First-principles data

optB86b-vdW run on cassiterite (SnO₂), Ru substituting for Sn (RuSn), site fraction 1/8 finished: net spin moment of the cell = 2 μB, largest spin moment on one atom = 1.419 μB
PBEsol run on corundum-type In₂O₃, Ca substituting for In (CaIn), site fraction 1/16 finished: substitution energy = -0.9 eV
r2SCAN run on trigonal YSc₄InN₆ [#164], neutral Sc vacancy (VSc) (site 2 of 2), simulation box of 36 atoms (remark: doubtful: the moment doesn't fit the electron count, so bands are partly filled on this k-mesh) finished: net spin moment of the cell = 2.043 μB, largest spin moment on one atom = 0.348 μB
HSE06 run on monoclinic MgCd₄Zn₃S₈ [#6], neutral S vacancy (VS) (site 5 of 8), simulation box of 32 atoms finished: calculated widest gap near the Fermi level = 2.255 eV, calculated gap between filled and empty levels = 2.255 eV
MVS run on rhombohedral NbPtCuNi₃ [#160] finished: calculated band gap = 0.0 eV
r2SCAN run on orthorhombic Ir₄CuPd₃ [#21] finished: mean distance from Pd to its 12 nearest neighbours = 2.712 Å
r2SCAN run on orthorhombic B₅P₂AsSb₂ [#44] finished: formation energy = 0.0 eV per atom
mBEEF run on AlNbC2 [R-3m], (11-20) surface, 7.8 Å film (remark: doubtful) finished: density of states within about 0.2 eV of the Fermi level = 0.299 states/eV per atom